First-principles data

- Zr2TiSe6 (P-31m), 2D slab, 2 ML: rVV10 ionisation energy 5.55 eV
- InAl3N2P2(11-20) slab (P3m1), film 5.3 angstroms in thickness: DFT-r2SCAN ionisation energy 5.34 eV
- InAlCl6, Se substituting for Cl (Se(Cl)) in a sheet, 1-in-24 replacement: HISS (remark: doubtful) ionisation energy 8.47 eV
- ZnSe(010) slab (Pmmn), film 18.4 angstroms in thickness: mBEEF ionisation energy 6.01 eV [measured: ZnSe (F-43m): ionisation energy 6.82 eV (vacuum-cleaved surface)]